Calculations on BaGaF5 (P212121) with Boltzmann equation in r2SCAN yield a coherence fraction κ<sub>C</sub>/(κ<sub>P</sub> + κ<sub>C</sub>) at 300 K from r2SCAN BTE calculations of 28.05 %, a ratio of maximum to minimum directional lattice thermal conductivity at 300 K from the Boltzmann transport equation with the r2SCAN functional of 1.09, a worst-direction phonon thermal conductivity k<sub>ph</sub> at 300 K (Boltzmann transport, r2SCAN) of 1.20 W/m·K, a ⟨Γ/ω⟩ (phonon BTE, r2SCAN, 300 K) of 4.01 % and an average κ<sub>L</sub> (r2SCAN, 300 K) of 1.25 W/m·K. With Boltzmann equation in r2SCAN, we obtain for rhombohedral Lu<sub>6</sub>MoO<sub>12</sub> (temperature: 300) a directionally averaged lattice thermal conductivity κ<sub>L</sub> at 300 K from the r2SCAN phonon BTE of 3.11 W/m·K, a worst-direction phonon thermal conductivity k<sub>ph</sub> at 300 K (Boltzmann transport, r2SCAN) of 2.90 W/m·K, a ratio of maximum to minimum directional lattice thermal conductivity at 300 K from the Boltzmann transport equation with the r2SCAN functional of 1.22, a ⟨Γ/ω⟩ (phonon BTE, r2SCAN, 300 K) of 3.04 % and a coherence fraction κ<sub>C</sub>/(κ<sub>P</sub> + κ<sub>C</sub>) at 300 K from r2SCAN BTE calculations of 15.58 %.